At the LAK on r2SCAN geometries level, an O atom (bonded to 4 Zn at 1.88 to 2.06 Å) in amorphous InGaZnO4 of low density (5.24 g/cm³) (defect-free, quenched sample 5) (remark: such values missed their lab check; a learned potential made the glass) shows a ¹⁷O NMR quadrupolar coupling parameter C_Q of 1.22 MHz.